Computed values

* SnSiGe2 (P3m1), +3% uniaxial strain along [11-20], other dimensions held: GGA-PBE theoretical band gap 0.0 eV
* GaAl2PAs2 (Imm2, orthorhombic): PBEsol+SOC theoretical band gap 1.3 eV
* Ga2PBr, sheet: GGA-PBEsol theoretical band gap 0.0 eV
* WTiLi2F12 (R-3m, rhombohedral), biaxial ε_∥ = -1.5%, (0001) plane: PBE+D3(BJ) theoretical band gap 2.4 eV
* CoNiGeSi (Pm), -2.4% uniaxial strain along [100], other dimensions held: GGA-PBE theoretical band gap 0.0 eV
* PtSnTe4 (P2/m, monoclinic), +2.4% uniaxial strain parallel to [010]: LDA (VWN) theoretical band gap 0.0 eV
* Cu6WTi (Pmm2, orthorhombic): LDA theoretical band gap 0.0 eV
* PbMgO2, sheet, biaxially strained in plane by +3%: PBE+D3 theoretical band gap 2.7 eV